Computed values

Ge(100)-(2×1), with one H on each dimer atom, etch step (*Ge)2(*GeH)GeH + H2O(g) → (*Ge)2GeH(OH) + *GeH2 (H2O breaking the Ge-Ge dimer bond), 1.28 nm² cell; r2SCAN+rVV10; Ge-O distance at the transition state (a bond that the reaction forms): 2.20 Å; Ge-H distance at the transition state (a bond that the reaction forms): 2.37 Å; scissile O–H bond length in the transition structure: 0.99 Å; TS bond distance of the Ge–Ge bond cleaved in the reaction: 3.21 Å